## Cs2ThI6, (111) thin film, ~14 Å thick, indexed on the ordered crystal's axes, outermost I replaced by Cl
TASK results
electron affinity: 1.65 eV

## Pt2CuZn (P4/mmm), Li substituting for Cu, 1 in 8
BLYP results
density of states within about 0.4 eV of the Fermi level: 0.474 states/eV per atom

## HfZrBiSb(11-20) slab (P-3m1), thickness t = 10.3 Å
r2SCAN results
density of states within about 0.2 eV of the Fermi level: 0.614 states/eV per atom

## HfSnS4 (Imma)
PBEsol results
bulk modulus: 41 GPa